{"formula": "SiF4 adsorption complex on clean Ti(0001)", "case": "0.84 intact molecules per nm²", "xc": "r2SCAN+rVV10", "remark": "the slab's magnetism is unchecked; the slab's magnetism is probably much exaggerated; at best metastable, as a reacted form is lower in r2SCAN+rVV10", "shortest bond from adsorbate F to surface Ti [Å]": 2.07, "largest change in Si-F bond length on adsorption [Å]": 0.229}